Computed values

HSE06 run on SnIn₂ZnSb₄(100) (I4̄2m, tetragonal), slab thickness = 9.6 Å finished: calculated E_g = 0.8 eV